Simulation summary

PET-MAD-S 1.6 (machine-learned potential) predicts that trigonal Hf₄Si₂CN (space group P3̄m1, trigonal) has a shear modulus (Hill average) of 88.58 GPa, a Young's modulus (Hill average) of 220.4 GPa, an elastic constant C11 of 242.2 GPa, an elastic constant C12 of 86.92 GPa, an elastic constant C13 of 107.6 GPa and an elastic constant C33 of 205.6 GPa.
PET-MAD-S 1.6 (machine-learned potential) gives HfNbN2 (space group P63/mmc) a shear modulus (Hill average) of 130.0 GPa, a Young's modulus (Hill average) of 332.4 GPa, an elastic constant C11 of 391.1 GPa, an elastic constant C12 of 157.8 GPa, an elastic constant C13 of 181.5 GPa and an elastic constant C33 of 430.4 GPa.
MACE-MPA-0 (machine-learned potential) gives tetragonal Hf₂NbAl intermetallic (space group P4/mmm, tetragonal) a shear modulus (Hill average) of 56.82 GPa, a Young's modulus (Hill average) of 149.5 GPa, an elastic constant C11 of 204.2 GPa, an elastic constant C12 of 97.90 GPa, an elastic constant C13 of 119.1 GPa and an elastic constant C33 of 147.6 GPa.
PET-MAD-S 1.6 (machine-learned potential) predicts that LaAgCuIn3 (space group P-6m2) has a shear modulus (Hill average) of 32.71 GPa, a Young's modulus (Hill average) of 86.85 GPa, an elastic constant C11 of 123.9 GPa, an elastic constant C12 of 64.04 GPa, an elastic constant C13 of 60.29 GPa and an elastic constant C33 of 139.7 GPa.
CAM-B3LYP gives cubic ordered Cs₀.₅Rb₀.₅Cd₀.₅Zn₀.₅F₃ (space group F4̄3m, cubic) a shear modulus (Hill average) of 32.01 GPa, a Young's modulus (Hill average) of 83.48 GPa, a highest zone-centre vibration of the computed cell of 480.1 cm⁻¹, an energy of mixing from Rb2CdZnF6 and Cs2CdZnF6 in the Fm-3m structure of 2.838 meV/atom, a Poisson's ratio (Hill average) of 0.304 and a longitudinal speed of sound in a polycrystal of 4.643 km/s.
PET-OMat-S (machine-learned potential) gives LiHfIrGe (space group F-43m) a shear modulus (Hill average) of 68.40 GPa, a Young's modulus (Hill average) of 178.6 GPa, an elastic constant C11 of 206.3 GPa, an elastic constant C12 of 127.0 GPa, an elastic constant C44 of 98.52 GPa and a Poisson's ratio (Hill average) of 0.306.
PET-OMAD-S (machine-learned potential) predicts that YLuB2 (space group P-1) has a shear modulus (Hill average) of 50.70 GPa, a Young's modulus (Hill average) of 126.1 GPa, a highest zone-centre vibration of the computed cell of 922.8 cm⁻¹, an energy of mixing from YB and LuB in the Cmcm structure of 33.98 meV/atom, a Poisson's ratio (Hill average) of 0.244 and a longitudinal speed of sound in a polycrystal of 4.579 km/s.
MACE-MPA-0 (machine-learned potential) gives orthorhombic Nb₃Al₅ intermetallic (space group Fmm2, orthorhombic) a shear modulus (Hill average) of 45.22 GPa, a Young's modulus (Hill average) of 122.9 GPa, a Poisson's ratio (Hill average) of 0.359, a longitudinal speed of sound in a polycrystal of 6.331 km/s, a transverse speed of sound in a polycrystal of 2.972 km/s and an elastic Debye temperature of 389.1 K.
PET-MAD-S 1.6 (machine-learned potential) predicts that tetragonal ordered Zn₀.₅Cd₀.₅At₂ (space group I4̄, tetragonal) (1/1 SL) has a shear modulus (Hill average) of 4.97 GPa, a Young's modulus (Hill average) of 13.13 GPa, a highest zone-centre vibration of the computed cell of 158.1 cm⁻¹, a Poisson's ratio (Hill average) of 0.322, a longitudinal speed of sound in a polycrystal of 1.677 km/s and a transverse speed of sound in a polycrystal of 0.860 km/s.
PET-OMAD-S (machine-learned potential) predicts that rhombohedral ordered BeZnS₁.₂₅Se₀.₇₅ (space group R3m, rhombohedral) has a shear modulus (Hill average) of 40.78 GPa, a Young's modulus (Hill average) of 104.0 GPa, an elastic constant C11 of 131.1 GPa, an elastic constant C12 of 52.39 GPa, an elastic constant C13 of 41.28 GPa and an elastic constant C33 of 161.9 GPa.
PBEsol predicts that hexagonal titanium ruthenium germanide (TiRuGe) (space group P6₃/mmc, hexagonal) has a shear modulus (Hill average) of 44.93 GPa, a Young's modulus (Hill average) of 125.5 GPa, an elastic constant C11 of 325.6 GPa, an elastic constant C12 of 217.3 GPa, an elastic constant C13 of 112.9 GPa and an elastic constant C33 of 307.1 GPa.
SevenNet-0 (machine-learned potential) predicts that CdSnAsSb (space group Cc) has a shear modulus (Hill average) of 9.45 GPa, a Young's modulus (Hill average) of 26.23 GPa, a Poisson's ratio (Hill average) of 0.388, a longitudinal speed of sound in a polycrystal of 3.082 km/s, a transverse speed of sound in a polycrystal of 1.317 km/s and an elastic Debye temperature of 138.7 K.
SevenNet-0 (machine-learned potential) predicts that orthorhombic Ca₂TaNO₃ (space group Cmcm, orthorhombic) has a shear modulus (Hill average) of 66.36 GPa, a Young's modulus (Hill average) of 169.0 GPa, a Poisson's ratio (Hill average) of 0.273, a longitudinal speed of sound in a polycrystal of 6.220 km/s, a transverse speed of sound in a polycrystal of 3.474 km/s and an elastic Debye temperature of 478.4 K.
SevenNet-l3i5 (machine-learned potential) predicts that VWTi2Si4 (space group Pmm2) has a shear modulus (Hill average) of 61.24 GPa, a Young's modulus (Hill average) of 163.9 GPa, a Poisson's ratio (Hill average) of 0.338, a longitudinal speed of sound in a polycrystal of 6.298 km/s, a transverse speed of sound in a polycrystal of 3.114 km/s and an elastic Debye temperature of 426.3 K.
PET-MAD-S 1.6 (machine-learned potential) predicts that tetragonal Mo₆IrAl intermetallic (space group P4/mmm, tetragonal) has a shear modulus (Hill average) of 69.58 GPa, a Young's modulus (Hill average) of 187.3 GPa, an elastic constant C11 of 286.7 GPa, an elastic constant C12 of 115.1 GPa, an elastic constant C13 of 194.6 GPa and an elastic constant C33 of 268.6 GPa.
PET-OMat-S (machine-learned potential) gives trigonal TiMoSi₂C₄ (space group P3m1, trigonal) a shear modulus (Hill average) of 70.28 GPa, a Young's modulus (Hill average) of 186.8 GPa, an elastic constant C11 of 300.0 GPa, an elastic constant C12 of 106.5 GPa, an elastic constant C13 of 123.5 GPa and an elastic constant C33 of 340.9 GPa.
rVV10 predicts that MoSeTe (space group P63mc) has a shear modulus (Hill average) of 29.67 GPa, a Young's modulus (Hill average) of 73.23 GPa, an elastic constant C11 of 128.5 GPa, an elastic constant C12 of 10.94 GPa, an elastic constant C13 of 25.78 GPa and an elastic constant C33 of 54.94 GPa.
PET-OMAD-S (machine-learned potential) gives monoclinic Mg₃Pd₆AgAu₂ intermetallic (space group C2/m, monoclinic) a shear modulus (Hill average) of 52.18 GPa, a Young's modulus (Hill average) of 138.8 GPa, a highest zone-centre vibration of the computed cell of 254.7 cm⁻¹, an energy of mixing from MgPd2Ag and MgPd2Au in the P4/mmm structure of -0.772 meV/atom, a Poisson's ratio (Hill average) of 0.330 and a longitudinal speed of sound in a polycrystal of 4.346 km/s.
PET-OMat-S (machine-learned potential) gives monoclinic ordered Hf₀.₅Ti₁.₅C (space group Pm, monoclinic) a shear modulus (Hill average) of 59.98 GPa, a Young's modulus (Hill average) of 156.7 GPa, a Poisson's ratio (Hill average) of 0.306, a longitudinal speed of sound in a polycrystal of 5.629 km/s, a transverse speed of sound in a polycrystal of 2.975 km/s and an elastic Debye temperature of 409.5 K.
PET-OMAD-S (machine-learned potential) predicts that rhombohedral lithium yttrium telluride (LiYTe₂) (space group R3̄m, rhombohedral) has a shear modulus (Hill average) of 22.16 GPa, a Young's modulus (Hill average) of 53.26 GPa, an elastic constant C11 of 66.85 GPa, an elastic constant C12 of 12.27 GPa, an elastic constant C13 of 14.83 GPa and an elastic constant C33 of 51.69 GPa.
MACE-MPA-0 (machine-learned potential) gives rhombohedral copper aluminum gallium oxide (CuAl₄GaO₈) (space group R3m, rhombohedral) a shear modulus (Hill average) of 87.96 GPa, a Young's modulus (Hill average) of 230.0 GPa, a highest zone-centre vibration of the computed cell of 736.5 cm⁻¹, an energy of mixing from CuGa5O8 and CuAl5O8 in the F-43m structure of 14.22 meV/atom, a Poisson's ratio (Hill average) of 0.307 and a longitudinal speed of sound in a polycrystal of 8.408 km/s.
PET-OMAD-S (machine-learned potential) gives trigonal ruthenium zirconium silicide (Ru₃ZrSi₂) (space group P3̄m1, trigonal) a shear modulus (Hill average) of 106.3 GPa, a Young's modulus (Hill average) of 277.5 GPa, a highest zone-centre vibration of the computed cell of 289.4 cm⁻¹, an energy of mixing from RuSi and RuZr in the Pm-3m structure of -53.54 meV/atom, a Poisson's ratio (Hill average) of 0.306 and a longitudinal speed of sound in a polycrystal of 6.471 km/s.
PET-OMAD-S (machine-learned potential) gives monoclinic Nb₃Mo₅ intermetallic (space group C2, monoclinic) a shear modulus (Hill average) of 73.35 GPa, a Young's modulus (Hill average) of 197.8 GPa, a Poisson's ratio (Hill average) of 0.349, a longitudinal speed of sound in a polycrystal of 5.674 km/s, a transverse speed of sound in a polycrystal of 2.735 km/s and an elastic Debye temperature of 362.9 K.
PET-OMat-S (machine-learned potential) predicts that tetragonal ruthenium germanide (RuGe₂) (space group I4/mcm, tetragonal) has a shear modulus (Hill average) of 33.63 GPa, a Young's modulus (Hill average) of 93.41 GPa, an elastic constant C11 of 228.8 GPa, an elastic constant C12 of 103.2 GPa, an elastic constant C13 of 95.15 GPa and an elastic constant C33 of 217.0 GPa.